Computed values

Formula; Symmetry; Case; Method; Remark; Result
transition state of the gas-phase oxidative addition Rh(C2H4)2(acac) + CH3OH → RhH(C2H4)2(CH3O)(acac); -; "singlet path; acac: acetylacetonate"; ωB97X-D3(BJ); -; "r_O–H (breaking bond) 1.50 Å; Mayer bond order of the breaking O–H bond 0.28; incipient Rh–O bond distance 2.07 Å; forming-bond Rh-O Mayer BO 0.51; incipient Rh–H bond distance 1.55 Å; forming-bond Rh-H Mayer BO 0.64"
bare monoclinic HfO2(-111); -; "etch step *HfCl + HCl(g) → *HfCl-Cl + H (on 1 O), where Cl is shared with Hf (HCl splitting its H-Cl bond; once the site has reacted with 1 HCl), 1.31 nm² cell"; r2SCAN+rVV10; the saddle covers only a later part of the step; "ΔE_ZPE for the forward barrier, taken from the beginning of the path 0.00 eV; change in zero-point energy from the separated reactants to the transition state 0.14 eV"
diamond-cubic Ge; Fd-3m; Si on Ge's site next to Si on Ge's site, at the measured lattice, charge 0, D3d symmetry, local vibrational mode: the 2nd highest of 3, shared by the defect's Si and Si, 2-fold degenerate; r2SCAN; -; isotopic shift of the harmonic frequency on replacing both ²⁸Si atoms of the defect with ³⁰Si -10.8 cm^-1
a shorted capacitor of polar (Pca21) Hf0.5Zr0.5O2 (001) between Ti-ended TiN(111) electrodes; -; 8 cation planes thick, ordered alloy, rock-salt TiN strained to fit the film, single domain, polarization counted from cubic fluorite, with Ge in place of all the outermost cations at its top interface, polarized toward the top interface; LDA on r2SCAN+rVV10 geometries; "the same calculation in HSE06 missed its lab check; an interface reacted"; "n-type Schottky barrier with polarisation pointing away from the interface 0.82 eV; Φ_n (P pointing toward the interface) 1.53 eV; hole injection barrier at the electrode from which the polarization points away 3.21 eV; p-type SBH (polarization into the interface) 2.50 eV"
the reaction CC(O)CO* → CCO* + CO* on Ir(100); -; -; rev-vdW-DF2; this method missed its lab check; intrinsic activation energy of the surface step, from the adsorbed reactant 0.15 eV
N_O defect in a-In-Ga-O (In/Ga = 1/5); -; mean over 9 sites with 3 Ga around the defect's anion, Fermi level at the conduction band minimum, against ½N2 and ½O2; HSE06; "a learned potential made the glass; not checked against measurements, and a related check on crystals missed; a single hole may be bound too weakly"; energy required to form the defect in charge state 0 4.54 eV
non-crystalline In–Ga–Zn oxide with [In]:[Ga]:[Zn] = 2:2:1; -; O atom (neighbours Ga at 1.89 Å (which has 5 O), Zn at 2.01 Å (5 O), In at 2.07 Å (6 O), In at 2.15 Å (6 O)), defect-free, quenched sample 5, 1 eV broadening, energy scale calibrated to ZnO's measured peak; r2SCAN with half a core hole; "such values missed their lab check; a learned potential made the glass"; "oxygen K-edge XAS onset (0.25 Mb cross-section threshold) 532.28 eV; centroid energy of the O K-edge absorption spectrum between 528 and 548 eV 539.26 eV; O K-edge NEXAFS peak position (1st of 3) 534.8 eV; hν at the 2nd of 3 O K-edge absorption maxima 539.1 eV; hν at O K-edge XAS peak 3 of 3 542.7 eV"
N on O's site near the interface of amorphous Al2O3 on amorphous InGa3Zn2O8; -; 6.3 Å into the amorphous InGa3Zn2O8 from interface 1; HSE06; "one site in one model; shallow levels aren't counted; includes a wider rearrangement of the stack; a more oxidized form may be more stable"; "preferred charge state for a Fermi level at the valence band top of amorphous InGa3Zn2O8 5 e; equilibrium charge state at E_F = E_C in a-InGa3Zn2O8 -1 e"
ferroelectric lithium tantalate; -; beryllium substitutional on lithium (Be_{Li}), with the pure elements as reservoirs; rev-vdW-DF2 with HSE06 band edges; not checked against measurements; "formation energy (E_F = E_g/2) -0.50 eV; lowest-formation-energy charge state at midgap 1 e"
rutile TiO2 with 1 Ti replaced by Y and 1 interstitial lithium in a supercell of 16 formula units; -; lowest arrangement found, stress-free, space group P1, the ideal rutile cell's axes a ≤ b; PBEsol; "the same calculation in r2SCAN+rVV10 missed its lab check; the rutile cell can't hold a distortion that may lower it; undoped rutile TiO2 comes out much too soft"; "soft-mode frequency along the a axis 63 cm^-1; soft-mode frequency along the b axis 135 cm^-1; c-axis soft-mode frequency 60 cm^-1; relative weight of the soft mode in the phonon part of the permittivity (E ∥ a) 0.11; soft-mode fraction of the ionic dielectric constant along b 0.10; soft-mode dielectric strength normalised to the sum over all polar phonons (E ∥ c) 0.25"
hydroxylated α-cristobalite SiO2(101) (single silanols, 4.9 OH/nm²); -; "band of the Si-O stretch of OH bonded to Si (mixed with the bend of OH bonded to Si; motion of the slab's own bonds; 5 modes per cell) at the reacting site before the step O-H* + Hf(MeCp)2Me(OMe) → O-Hf(MeCp)2(OMe)* + CH4, 1.6 nm² cell"; r2SCAN+rVV10; such values missed their lab check in r2SCAN+rVV10; "mean harmonic wavenumber weighted by IR intensity 915 cm^-1; harmonic wavenumber ν̃ of the deuterated analogue (D instead of H) 873 cm^-1"
CH2CCH(CH2)O + O → CH2CH(O)CCH + OH reaction with all species adsorbed on Rh(100); -; -; harmonic transition-state theory on r2SCAN+rVV10//rev-vdW-DF2; "the same calculation in rev-vdW-DF2 missed its lab check on barriers; a lower path, on which other bonds change too, may exist"; "log10 of the forward rate constant in site⁻¹ s⁻¹ at 200 °C and unit coverages 1.3; log10 of the forward rate constant in site⁻¹ s⁻¹ at 300 °C and unit coverages 3.3; log10 of the forward rate constant in site⁻¹ s⁻¹ at 400 °C and unit coverages 4.7; base-10 logarithm of the per-site reverse rate constant in s⁻¹ at 300 °C and unit coverages 0.0"
amorphous In-Zn mixed oxide with a molar In-to-Zn ratio of 2:1; -; "O atom (bonded to 2 In and 2 Zn; 3.91 Å from the defect) at interstitial H (charge +1; as a hydroxyl; nearest metals Zn at 2.4 Å, In at 2.6 Å, In at 2.8 Å, In at 2.9 Å and In at 3.0 Å)"; r2SCAN; "such values missed their lab check; a learned potential made the glass; the structure isn't a minimum in HSE06"; "C_Q(¹⁷O) 2.25 MHz; asymmetry parameter η of the electric field gradient tensor 0.30"
hydrogenated amorphous silicon, with 10% H (modelled as H12Si108); -; reaction Si-H + HCl → Si-Cl + H2 of one molecule with one Si-H bond, at one 1.49 Å bond picked as typical, with the attacked Si bonded to 2 H and 2 Si, and the leaving H to 1 Si; r2SCAN on r2SCAN+rVV10 geometries; "barely checked against measurements; a learned potential made the glass; probably about 0.2 eV too low, to judge by coupled cluster on molecules"; reaction barrier measured from the molecule's most stable state beside the bond 0.08 eV
silver (Ag); Fm-3m; substitutional Ir (Ag site) at the 1/2⟨110⟩ dislocation of edge character, Burgers vector 1/2⟨110⟩, line along ⟨112⟩, glide plane (111), one defect per 9.9 Å of line; r2SCAN on PBEsol geometries; this method missed its lab check; defect–dislocation binding energy, positive for attraction 0.03 eV
w-aluminum nitride; -; boron-germanium pair (B_{Al}–Ge_{Al}), charge -1, Cs symmetry, local vibrational mode: the only one, mainly a stretch of N-B; r2SCAN; -; "harmonic vibrational frequency shift on substituting ¹⁰B for the defect's ¹¹B 36.5 cm^-1; isotopic shift in harmonic frequency on replacing ¹⁴N with ¹⁵N at a site 1.38 Å from the defect's B -19.0 cm^-1"